crystal; symmetry; system; theory; remark; substitution energy E_sub [eV]
hexagonal Si2GeC; No. 186; B dopant on a C site (B_C), 1 in 8; LDA; doubtful: it includes the strain energy of another functional's geometry; -1.34
hexagonal CaCu5; No. 191; Zr dopant on a Ca site (Zr_Ca), 1 in 6; PBEsol; -; 0.50